Calculated properties

Within r2SCAN+rVV10, the (11-20) AuCrTe₂ surface (space group R-3m) (3.9 Å thick) (remark: doubtful: it includes the strain energy of another functional's geometry) is found to have a surface energy σ of 0.5 J/m². The (110) surface of Ti2TaSn (space group P4/mmm) (7.2 Å film) was studied in PET-OMat-S (machine-learned potential), where its surface energy σ equals 1.6 J/m². Within r2SCAN+SOC, the (010) CaZnAs surface (space group C2/m) (12.6 Å thick) (remark: doubtful: it includes the strain energy of another functional's geometry) is found to have a surface energy σ of 0.7 J/m². the (100) MgInAl surface (space group P4/nmm) (7.7 Å thick) was studied in r2SCAN, where its surface energy σ equals 0.7 J/m².